Computed values

Within rev-vdW-DF2, Sr₂CaRuO₆ in I4/m is found to have a magnetic moment of 0.2 μB/atom.